{"formula": "Cu₃PTe₄", "sg": "P-43m", "xc": "r2SCAN", "remark": "without LO-TO splitting", "ω_max(Γ) [cm-1]": 257}
{"formula": "Ge₃Ga₃Sb₃SeS₂", "sg": "P31m", "xc": "r2SCAN+D3(BJ)", "remark": "without LO-TO splitting", "ω_max(Γ) [cm-1]": 302}